r²SCAN predicts that Zr3WN4 in Pm-3m has a crystal density of 9.252 g cm⁻³, a ⟨dNN⟩ of 2.259 Å, a unit-cell parameter a of 4.517 Å and a ⟨dNN⟩ (W site, 6-fold coordination) of 2.259 Å.